DFT results

cubic CuAlCr4S8 [F-43m]; r2SCAN; bulk modulus: 98 GPa